Within r²SCAN+U, scaled to measurement, Li5Lu5Mg2O12 (I-4m2) (ion: Mn2+) is found to have a r²SCAN+U emission energy E_em of Mn²⁺ of 1.84 eV.